Simulation summary

Q: What does ωB97M(2)//PBE0-D3(BJ) give for the gas-phase reaction Zn(OtBu)2 → Zn(OH)(OtBu) + Me2C=CH2 (remark: not checked against measurements)?
A: The reaction enthalpy ΔHr at T = 298 K is 63.2 kJ/mol.

Q: What does PBEsol (partly with r²SCAN force constants) + T-matrix and Boltzmann transport give for a substitutional Mn impurity at the Al site in AlN (defect density 1e20 cm-3, -1 charge state, 5 unpaired spins, electron-phonon scattering not included) (remark: the same calculation in r2SCAN missed its lab check on dopants that give free carriers; leaves out scattering by the defect's spin or reorientation)?
A: The average phonon-defect scattering rate at 2 THz due to the mass difference only is 0.16 ns⁻¹, the average phonon-defect scattering rate at 3 THz due to the mass difference only is 0.99 ns⁻¹, the average phonon-defect scattering rate at 4 THz due to the mass difference only is 4.3 ns⁻¹, the average phonon-defect scattering rate at 6 THz due to the mass difference only is 64 ns⁻¹, the average phonon-defect scattering rate at 8 THz due to the mass difference only is 46 ns⁻¹ and the average phonon-defect scattering rate at 12 THz due to the mass difference only is 36 ns⁻¹.

Q: What does r²SCAN+rVV10 give for an unsupported orthorhombic TiO2(110) film (α-PbO2 type, Pbcn, 6 cation layers) (Miller indices referred to a 4.5 × 5.5 × 4.9 Å cell, clean surface) (remark: not checked against measurements)?
A: The cation Bader charge averaged over cation layer 1 on both sides (layer 1 = outermost) is 2.30 e, the cation Bader charge averaged over cation layer 2 on both sides (layer 1 = outermost) is 2.35 e and the cation Bader charge averaged over cation layer 3 on both sides (layer 1 = outermost) is 2.36 e.

Q: What does HSE06 on r²SCAN geometries give for an O atom (neighbours Ga at 1.80 Å (which has 4 O), In at 2.12 Å (6 O), In at 2.16 Å (5 O); 5.28 Å from the defect) at an O vacancy holding one H (charge 0; as H on metal; the missing O was bonded to 2 In and 2 Ga; nearest metals Ga at 2.0 Å, In at 2.3 Å, Ga at 2.4 Å, In at 2.4 Å and Ga at 3.4 Å) in amorphous In-Ga oxide (In:Ga = 3:1) (remark: a learned potential made the glass; it may ionize in a larger cell; this form is never the stable one in HSE06)?
A: The site-projected s spin magnetisation (PAW sphere) is 0.007 electrons and the spin-up minus spin-down p occupancy of the atom's PAW sphere is 0.050 electrons.

Q: What does r²SCAN give for polar orthorhombic Hf0.5Zr0.5O2 with Ge substituting for 6.25% of the cations (Hf15Zr15Ge2O64 SQS supercell, one configuration, matched to the polar phase's (001) plane at +2% biaxial strain, own lowest-energy orientation) (remark: not checked against measurements)?
A: The shortest lattice parameter of the pseudocubic cell is 4.984 angstrom, the middle pseudocubic lattice parameter is 5.129 angstrom and the longest pseudocubic axis is 5.408 angstrom.

Task: estimate the r²SCAN result for wurtzite GaN with La on 33.3% of the cation sites ((0001) film at +1% biaxial strain, one quasi-random Ga32La16N48 cell, single domain) (remark: not checked against measurements).
Answer: 33 component of the piezoelectric stress tensor e 1.07 C m⁻², 31 component of the piezoelectric stress tensor e -0.90 C m⁻², 15 component of the piezoelectric stress tensor e -0.57 C m⁻² and effective e31 of a clamped film -1.39 C m⁻²

Q: What does CCSD(T)//ωB97X-D3(BJ) give for the gas-phase dissociative ionization e⁻ + NHiPr → (CH3)2CNH + H⁺ + 2 e⁻ (parent molecule: isopropylaminyl radical) (remark: not checked against measurements)?
A: The thermochemical threshold at 0 K is 14.56 eV.

Q: What does transition-state theory on r²SCAN+rVV10 give for trimethylamine adsorbed on SiOCH, modeled as methylated amorphous SiO2 with 2.8 Si-CH3 and 1.4 OH per nm² (1.45 nm² supercell) (remark: not checked against measurements; one patch of a glass that a learned potential made; the slab may have a lower form)?
A: The Ea(molecular desorption, 250 °C) in the Arrhenius rate law is 0.70 eV, the log10 of the pre-exponential for desorption of the adsorbed molecule without reaction, in s⁻¹, at 250 °C is 16.2, the log10 of the molecular desorption rate constant in s⁻¹ at 150 °C is 7.9, the log10 of the molecular desorption rate constant in s⁻¹ at 250 °C is 9.5, the log10 of the molecular desorption rate constant in s⁻¹ at 350 °C is 10.5 and the log10 of the molecular desorption rate constant in s⁻¹ at 450 °C is 11.3.

Q: What does DD-PBE0 give for hydrogen interstitial (H_i) in low-density amorphous InGaZnO4, density 4.75 g/cc (sample #2, 168 atoms) (remark: a learned potential made the glass; the activation energy is too high, to judge by measurements)?
A: The minimax barrier for long-range diffusion starting at the lowest-energy site, charge state +1 is 1.78 eV.

Q: What does PBEsol (partly with r²SCAN force constants) + T-matrix and Boltzmann transport give for the Fe interstitial in diamond (C) (q = -2, without phonon-carrier scattering) (remark: the same calculation in r2SCAN missed its lab check on dopants that give free carriers; from a small supercell, whose images affect the defect strongly)?
A: The lattice thermal conductivity κL (300 K, 1e17 defects/cm³) is 2280 W/(m K), the kL (300 K, defect conc. 1e18 cm⁻³) is 2050 W/(m K), the phonon contribution to the thermal conductivity at 300 K with 1 × 10¹⁹ defects per cm³ is 1210 W/(m K) and the κph (T = 300 K, N_def = 1 × 10²⁰ cm⁻³) is 414 W/(m K).

Task: estimate the optB88-vdW//rev-vdW-DF2 result for Al(CH3CH(CH2)CH3)3Cl → Al(CH3CH(CH2)CH3)3 + Cl (all species adsorbed, RuAl(100), Al termination) (remark: the same calculation in rev-vdW-DF2 missed its lab check).
Answer: forward barrier Ea,fwd, referenced to the adsorbed reactant 0.84 eV

Q: What does PBEsol on rescaled r²SCAN geometries give for a suspended 0.48 nm diameter [100]-oriented nanowire of RhAl in Pm-3m (4 atoms/cell, cell formula Al2Rh2, 300 K, I ∥ wire axis) (remark: not checked against measurements)?
A: The ballistic conductance is 2.16 G₀, the specific ballistic conductance Gb/A is 0.947 ×10¹⁵ S/m², the (G_bal/A)/(G_bal/A)_bulk is 1.97, the bulk-normalized conductivity (CRTA, same τ as bulk) is 1.52 and the ratio of majority-spin to total ballistic conductance is 46 %.